DFT results

bare Ru(0001), reaction Hf(OiPr)4 → C12H27HfO4* + H* (by C-H scission; Hf(OiPr)4 = tetraisopropoxohafnium), 1.57 nm² cell, gas at 10 Pa | transition-state theory on optB88-vdW//r2SCAN+rVV10 (remark: r2SCAN+rVV10 missed its lab check on sticking probabilities; with estimated vibrations) | Arrhenius activation energy of the reaction from the adsorbed state (250 °C): 0.68 eV | log10 of the rate constant of the reaction from the adsorbed state in s⁻¹ (250 °C): 7.2 | log10 of the reverse rate constant in s⁻¹ (250 °C): 5.7 | log10 of the reaction probability per collision (250 °C): 0.0
clean (110) facet of W, reaction TaCl5 → TaCl4* + Cl* at a full inhibitor layer of aniline (bound by aniline → C6H6N* + ½ H2; 2.0 per nm²), 10 Pa gas pressure, 1.48 nm² cell | transition-state theory on rev-vdW-DF2//r2SCAN+rVV10 (remark: not checked against measurements; the inhibitors move aside, over an unknown barrier; with estimated vibrations) | Arrhenius activation energy of the reaction from the adsorbed state (400 °C): 0.29 eV | log10 of the rate constant of the reaction from the adsorbed state in s⁻¹ (400 °C): 11.1 | log10 of the reverse rate constant in s⁻¹ (400 °C): 2.8 | log10 of the reaction probability per collision (400 °C): 0.0
amorphous SiO$_{2}$ with 4.1 OH/nm², reaction [C5H9O2]* + Ru(tmm)(CO)3 → [C5H9O2]Ru(tmm)(CO)2* + CO (Ru(tmm)(CO)3 = tricarbonyl(trimethylenemethane)ruthenium) at a full inhibitor layer of pivalic acid (bound by tBuCOOH + OH* → C5H9O2* + H2O; 2.8 per nm²), 10 Pa gas pressure, 1.45 nm² cell | transition-state theory on ωB97M-V//r2SCAN+rVV10 (remark: not checked against measurements; an unconfirmed saddle; one patch of a glass that a learned potential made; the slab has a lower form; with estimated vibrations) | Arrhenius activation energy of the reaction from the adsorbed state (250 °C): 1.95 eV | log10 of the rate constant of the reaction from the adsorbed state in s⁻¹ (250 °C): -6.9 | log10 of the reverse rate constant in s⁻¹ (250 °C): 8.4 | log10 of the reaction probability per collision (250 °C): -18.5
NH$_{2}$/NH-terminated amorphous Si$_{3}$N$_{4}$ (4.3 NH$_{2}$/nm², 4.3 NH/nm²), reaction N-H* + Hf(NMe2)4 → N-Hf(NMe2)3* + HNMe2 (Hf(NMe2)4 = tetrakis(dimethylamido)hafnium) at a full inhibitor layer of 1,2,4-triazole (bound by triazole + NH2* → C2H2N3* + NH3; 3.4 per nm²), less one molecule per cell,, 10 Pa gas pressure, 1.16 nm² cell | transition-state theory on rev-vdW-DF2//r2SCAN+rVV10 (remark: not checked against measurements; its edge-sharing tetrahedra may be unusually reactive; one patch of a glass that a learned potential made; the slab has a lower form; with estimated vibrations) | Arrhenius activation energy of the reaction from the adsorbed state (250 °C): 1.16 eV | log10 of the rate constant of the reaction from the adsorbed state in s⁻¹ (250 °C): 1.9 | log10 of the reaction probability per collision (250 °C): -11.3